Simulation summary

r2SCAN + transition-state theory with a kT/h prefactor gives a Si₂Ge≡Ge• centre near the SiO2/relaxed Si0.5Ge0.5(001) interface (0.9 Å into the Si0.5Ge0.5 from interface 1, total charge 0, reaction: Ge-H → bare Ge + H in a nearby bond) (remark: one path at one site in one model; the same calculation in HSE06 missed its lab check) a log10 k_f (k_f in s⁻¹, ZPE-corrected) at 125 °C of -13.4 and a log10 k_f (k_f in s⁻¹, ZPE-corrected) at 400 °C of -2.4.
RPBE + transition-state theory with a kT/h prefactor gives a Si dangling bond (backed by three C) near the interface of SiO2 on the polar faces of 4H-SiC (model 3) (0.6 Å into the 4H-SiC from interface 1, the Si face, (0001), of 4H-SiC against SiO2, total charge 0, reaction: Si• + HF → Si-F + H) (remark: one path at one site in one model; the released atom ends up bonded, not free; not checked against measurements) a log10 k_f (k_f in s⁻¹, ZPE-corrected) at 125 °C of 1.1, a log10 k_f (k_f in s⁻¹, ZPE-corrected) at 400 °C of 6.2, a log10 k_−1 (k_−1 in s⁻¹, reverse step, ZPE-corrected) at 125 °C of -27.6 and a log10 k_−1 (k_−1 in s⁻¹, reverse step, ZPE-corrected) at 400 °C of -10.8.